DFT results

AlAs (110) covered by LaB6 (111)
functional: r2SCAN+rVV10
remark: this method failed a lab check: work of separation
work per unit area to separate the interface into two free surfaces: 0.855 J m-2

Ag (110)/AgCl (110) interface, lattice match 4
functional: r2SCAN+rVV10 with HSE06 band edges
remark: this method failed a lab check: a barrier's change between two metals on one substrate
electron barrier height: 1.02 eV
hole barrier height: 1.34 eV
lab value: Ag on AgCl: Schottky barrier for electrons 1.1 eV (single crystal, internal photoemission threshold)

Fm-3m Cu(111) on P4/nbm BaAl2Te4(100)
functional: r2SCAN+rVV10 with HSE06 band edges
remark: this method failed a lab check: a barrier's change between two metals on one substrate
electron barrier height: 0.412 eV
hole barrier height: 1.60 eV

α-W (110)/CoAsS (010) interface
functional: r2SCAN+rVV10 with HSE06 band edges
remark: this method failed a lab check: a barrier's change between two metals on one substrate
electron barrier height: 0.580 eV
hole barrier height: 1.20 eV

GeS (100) covered by Bi2GeTe4 (0001)
functional: r2SCAN+rVV10
work per unit area to separate the interface into two free surfaces: 0.324 J m-2
shortest nearest-neighbour distance across the interface: 3.72 Å
interface dipole barrier: 0.0206 eV

2D heterostructure Bi2Te2S/PtSe2
functional: HSE06 with r2SCAN's spin-orbit shift
calculated bandgap of PtSe2: 1.74 eV

ZrOS (110) covered by Ta (110)
functional: r2SCAN+rVV10
remark: this method failed a lab check: work of separation
work per unit area to separate the interface into two free surfaces: 2.53 J m-2

TiSi2 (111) (Fddd) covered by Pt2Si (100)
functional: r2SCAN+rVV10
work per unit area to separate the interface into two free surfaces: 2.99 J m-2
shortest nearest-neighbour distance across the interface: 2.33 Å
contact potential difference: 0.740 eV

Cu2O (110)/cubic C (110) heterointerface
functional: r2SCAN+rVV10 with HSE06 band edges
band offset VBM(Cu2O) − VBM(C): 0.572 eV
band offset CBM(Cu2O) − CBM(C): -2.78 eV

rhombohedral Al2O3 (0001) covered by SnS2 (0001)
functional: r2SCAN+rVV10
work per unit area to separate the interface into two free surfaces: 0.401 J m-2
shortest nearest-neighbour distance across the interface: 2.71 Å
interface dipole barrier: -0.729 eV

Immm CsO(011) on P63/mmc MoTe2(0001)
functional: r2SCAN+rVV10 with HSE06 band edges
band offset VBM(CsO) − VBM(MoTe2): 0.206 eV
band offset CBM(CsO) − CBM(MoTe2): 2.22 eV

YCu4Al2 (#139)
functional: r²SCAN
crystal density: 6.40 g/cc
ΔE vs. competing phases: 19 meV/atom
cohesive energy (E_coh): 4.21 eV per atom
density of states at the Fermi level: 0.37 per eV per atom

I4/mmm Ba2ZrO4(001) on P63/mmc InSe(0001)
functional: r2SCAN+rVV10 with HSE06 band edges
band offset VBM(Ba2ZrO4) − VBM(InSe): 0.491 eV
band offset CBM(Ba2ZrO4) − CBM(InSe): 3.98 eV

NaF (100)/hexagonal BN (0001) heterointerface, lattice match 2
functional: r2SCAN+rVV10 with HSE06 band edges
band offset VBM(NaF) − VBM(BN): -1.97 eV
band offset CBM(NaF) − CBM(BN): 1.35 eV

P4/mmm FeNi(101) on Fddd TiSi2(010)
functional: r2SCAN+rVV10
work per unit area to separate the interface into two free surfaces: 3.80 J m-2
shortest nearest-neighbour distance across the interface: 2.24 Å
contact potential difference: 0.517 eV

P63/mmc BaAgP(10-10) on Fd-3m Ge(100)
functional: r2SCAN+rVV10
work per unit area to separate the interface into two free surfaces: 1.24 J m-2
shortest nearest-neighbour distance across the interface: 2.38 Å
interface dipole barrier: -1.05 eV